crystal	symmetry	system	method	remark	result	experiment
PrPdHg5	P4/mmm	(001) surface, sites: 1	RPA, on RPBE's structures	relaxed again to a volume 8% larger than its try's	ΔE_H* (RPA) 0.24 eV	-
monoclinic Cu₂GeS₃	Cc, No. 9	-	DFT (r2SCAN)	-	mean atomic volume 18.3 Å³ per atom	-
Ti4SnC3	P63/mmc	(10-12) surface	r2SCAN+rVV10	-	electron work function 3.61 eV	-
LiScO₂	I4₁/amd, No. 141	-	hybrid DFT (HSE06)	-	theoretical direct band gap 5.78 eV	-
Dy₂MgCo₂	Immm, No. 71	-	DFT (r2SCAN)	-	K_0 67 GPa	-
β-MoGe₂	I4/mmm, No. 139	-	DFT (r2SCAN)	-	rigidity modulus 152 GPa; Young's modulus 354 GPa	-
Cr₂F₅	C2/c, No. 15	-	r2SCAN+U	-	rigidity modulus 33 GPa; Young's modulus 81 GPa	-
LiRuGe₄	I4/mcm, No. 140	-	DFT (r2SCAN)	-	mean atomic volume 15.8 Å³ per atom	-
Sc₃BC₃	P4/mmm, No. 123	-	DFT (r2SCAN)	-	formation energy -0.68 eV atom⁻¹	-
Cs2Te5	C2/m	-	DFT (r2SCAN)	-	calculated density 4.90 g/cm^3; E_hull (compound itself excluded from the hull) -15 meV atom⁻¹; cohesive energy 2.50 eV atom⁻¹	-
MnGa₂	P4/mmm, No. 123	-	DFT (r2SCAN)	-	maximum local magnetic moment 2.53 μ_B; saturation magnetization 0.00 T; abs((N_↑ − N_↓)/(N_↑ + N_↓)) at E_F 0.00 %; FM stabilisation energy against the most favourable competing order -30 meV per magnetic atom	-
rhombohedral Al4C3	R-3m	-	DFT (r2SCAN)	-	calculated density 2.98 g/cm^3; E_hull (compound itself excluded from the hull) -220 meV atom⁻¹; cohesive energy 5.54 eV atom⁻¹	density 3 g/cm³ (X-ray density, X-ray diffraction)
K₂Ca₂Si₂O₇	C2/m, No. 12	-	r2SCAN+rVV10	-	mean atomic volume 14.4 Å³ per atom	-
BiNi2InO6	R3	-	DFT (r2SCAN)	-	K_0 164 GPa	-
anticotunnite Mg₂Si(1 0 0)	-	-	DFT (r2SCAN)	-	energy of adsorption of OH (r²SCAN meta-GGA) -1.64 eV; adsorption energy E_ads of Cl at the r2SCAN level -2.18 eV; r²SCAN adsorption energy difference ΔE_Cl − ΔE_OH -0.543 eV	-
Zr₄GaN₂(101̄5)	P6₃/mmc, No. 194	-	DFT (r2SCAN)	-	surface formation energy 1.84 J/m^2	-
Ba3Sn5	Cmcm	(111) surface	DFT (r2SCAN)	-	surface formation energy 0.47 J/m^2	-
Ba₂Hf₇O₁₆	R3̄, No. 148	-	r2SCAN+rVV10	-	mean atomic volume 12.8 Å³ per atom	-
TaWB(0 1 0)	Cm, No. 8	-	DFT (r2SCAN)	on (010), O nearest to Ta, H to W	activation barrier E_a for H₂O(ads) dissociation calculated with the r2SCAN functional 0.04 eV; r2SCAN TS energy for H₂O dissociation relative to the gas-phase molecule and clean surface -0.806 eV	-
TiNF	Pmmn	-	the study of doping limits (r2SCAN+rVV10, against HSE06's band edges)	-	n-type doping limit below the CBM -0.08 eV; p-type doping limit relative to the valence band maximum 0.89 eV	-
ZnAlSbTe	R3m, No. 160	-	HSE06+D3	-	magnetization M 0.00 Bohr magnetons per atom	-
MgTa₄₄B₉₀	C2/m, No. 12	-	DFT (r2SCAN)	-	mean atomic volume 9.1 Å³ per atom	-
Mg₇CuZn₁₆As₁₆	C2/m, No. 12	-	B3LYP	-	magnetization M 0.00 Bohr magnetons per atom	-
CNSOF₅	P1̄, No. 2	-	TASK	-	theoretical E_g^dir − E_g (TASK) 0.09 eV	-
rock-salt HfC	-	NM calculation	DFT (r2SCAN)	-	calculated density 12.66 g/cm^3; cohesive energy 8.07 eV atom⁻¹; electronic DOS g(E_F) 0.115 per eV per atom	HfC (cubic, Fm-3m): cohesive energy 8.05 eV per atom (atomization energy from thermochemical data at 298 K); HfC (rock salt, Fm-3m): density 12.67 g/cm³ (theoretical density)
zabuyelite (Li₂CO₃)	-	-	derived from HSE06, and from the study of self-trapping (r2SCAN, with the carrier's self-interaction removed), with any spin-orbit correction	-	theoretical band gap (including any spin-orbit correction) minus the self-trapped hole level depth 4.74 eV	-
BiCuS	Pnma, No. 62	-	hybrid DFT (HSE06)	-	theoretical direct band gap 0.36 eV; theoretical band-gap energy (incl. SOC) 0.00 eV	-
DyMnOs	Cmcm	(021) surface	DFT (r2SCAN)	-	surface formation energy 1.83 J/m^2	-
Hf₂RuOs	Fm3̄m, No. 225	-	r2SCAN+rVV10	-	calculated density 16.01 g/cm^3; E_hull (compound itself excluded from the hull) -4 meV atom⁻¹; cohesive energy 7.99 eV atom⁻¹; electronic DOS g(E_F) 0.15 per eV per atom	-
BaSr₃Ag₄	Pm, No. 6	-	DFT (r2SCAN)	-	mean atomic volume 32.7 Å³ per atom	-
Ag₂InBSe₄	I4̄, No. 82	-	a fit to the RPA's screening (on r2SCAN's bands)	-	range-separation parameter μ 1.22 Å⁻¹	-
V₂SiO₄	Fd3̄m, No. 227	-	r2SCAN+U	-	formation energy -2.61 eV atom⁻¹	-